{"formula": "Al₃Ru₂La₃", "sg": "C2/m, monoclinic", "xc": "HSE06", "electronic density of states near the Fermi level (within about 0.2 eV) [states/eV per atom]": 0.451}
{"formula": "Sn₄CuAuNi₂", "sg": "P3̄m1, trigonal", "xc": "r2SCAN", "electronic density of states near the Fermi level (within about 0.2 eV) [states/eV per atom]": 0.395}
{"formula": "C15 ZrFe2", "sg": "Fd-3m", "xc": "PBEsol", "electronic density of states near the Fermi level (within about 0.2 eV) [states/eV per atom]": 0.901, "DOS spin polarization near EF [%]": -19.12, "maximum spin magnetic moment on a single atom [μ_B]": 1.709, "experimental value": "ordered moment = 1.56 μB (MgCu2 type, for Fe)"}
{"formula": "V₂CrTe₄", "sg": "C2/m, monoclinic", "xc": "PBEsol", "electronic density of states near the Fermi level (within about 0.2 eV) [states/eV per atom]": 0.668, "DOS spin polarization near EF [%]": 12.39, "maximum spin magnetic moment on a single atom [μ_B]": 2.724}